Simulation summary

[HISS] tetragonal ordered Cs0.5Rb0.5MgSb0.75As0.25 [I4mm], on the lattice of Cs2K2Mg4Sb3As: computed band gap = 1.86 eV
[PBEsol] monoclinic In2AlBN4 [Pm]: computed band gap = 0.94 eV
[MS0] tetragonal Ba2AuIn7 [P-4m2]: computed band gap = 0.00 eV
[r2SCAN+D3(BJ)] Hg3Be5S7Se [P3m1]: computed band gap = 0.73 eV